half-Heusler BiPtMn by r²SCAN+rVV10 -> formation energy per atom -0.37 eV/atom
LaNaRb2Sb2 [#115] by DFT (r2SCAN) -> formation energy per atom -0.87 eV/atom
Cu3BaO4 [#65] by r²SCAN+rVV10 -> formation energy per atom -1.33 eV/atom
TiAg2BaS4 [#121] by DFT (r2SCAN) -> formation energy per atom -1.26 eV/atom
Fe2BaO4 [#53] by r²SCAN+U -> formation energy per atom -2.07 eV/atom
Sn6CuPa2 [#225] by DFT (r2SCAN) -> formation energy per atom -0.03 eV/atom
PtBrCl [Cm] by r²SCAN+rVV10 -> formation energy per atom -0.38 eV/atom
ZnAu2Ti [#225] by DFT (r2SCAN) -> formation energy per atom -0.38 eV/atom
MgLi2SiO4 [#82] by DFT-PBEsol -> formation energy per atom -2.63 eV/atom
Ca2(AsO4)Cl [Pbcm] by DFT (r2SCAN) -> formation energy per atom -2.59 eV/atom
InBiS3 [#62] by HSE06+D3 -> formation energy per atom -0.59 eV/atom
Ga3Ni5Ce [#63] by DFT (r2SCAN) -> formation energy per atom -0.39 eV/atom
FeNiKF6 [#216] by r²SCAN+U -> formation energy per atom -2.65 eV/atom
Mn3N2 [#194] by DFT (r2SCAN) -> formation energy per atom -0.43 eV/atom; vs observed: Mn3N2 (I4/mmm): formation enthalpy -191.63 kJ/mol, or -0.39722 eV/atom (298 K)
SrBeN3 [P4/mbm] by DFT-PBE -> formation energy per atom -0.63 eV/atom
Nb9Ru4Os3 [Pm-3m] by DFT-PBE -> formation energy per atom -0.21 eV/atom
K4MnO3I2 [P21/m] by DFT (r2SCAN) -> formation energy per atom -1.83 eV/atom
Bi2Si2O7 [#2] by DFT-PBE -> formation energy per atom -2.07 eV/atom
Th2Co17 [R-3m] by DFT (r2SCAN) -> formation energy per atom -0.06 eV/atom
TaSrSbO6 [#149] by DFT (r2SCAN) -> formation energy per atom -2.63 eV/atom
SbF3 [Cm] by PBE+D3 -> formation energy per atom -2.31 eV/atom; vs observed: SbF3 (Ama2): formation enthalpy -903.7 kJ/mol, or -2.3417 eV/atom (298 K)
ScNiAl6 [R-3m] by DFT (r2SCAN) -> formation energy per atom -0.15 eV/atom
Hg2BaSb2 [#62] by DFT (r2SCAN) -> formation energy per atom -0.53 eV/atom
Ba(OH)2·3H2O [#6] by r²SCAN+rVV10 -> formation energy per atom -1.38 eV/atom; vs observed: Ba(OH)2(H2O)3 (Pnma): formation enthalpy -442 kcal/mol (298 K)